First-principles data

[r2SCAN+rVV10 + harmonic transition-state theory on rescaled r2SCAN geometries and vibrations] NiAl (Pm3̄m, #221), O interstitial migration (remark: not checked against measurements; rough, as the barrier is comparable to kT; most of the impurity would be trapped at vacancies, so a measured diffusivity would be lower): log₁₀ D (D in m²/s) at 100 °C = -8.4, log₁₀ D (D in m²/s) at 400 °C = -8.3, log₁₀ D (D in m²/s) at 800 °C = -8.3, activation energy for diffusion from the Arrhenius slope at 400 °C = 0.01 eV, log₁₀[D₀/(m² s⁻¹)] at 400 °C = -8.2
[r2SCAN+rVV10 + harmonic transition-state theory on rescaled r2SCAN geometries and vibrations] Rh (Fm3̄m, #225), C interstitial migration (remark: the same calculation in r2SCAN missed its lab check on diffusivities): log₁₀ D (D in m²/s) at 100 °C = -28.9, log₁₀ D (D in m²/s) at 400 °C = -18.8, log₁₀ D (D in m²/s) at 800 °C = -14.1, activation energy for diffusion from the Arrhenius slope at 400 °C = 1.69 eV, log₁₀[D₀/(m² s⁻¹)] at 400 °C = -6.2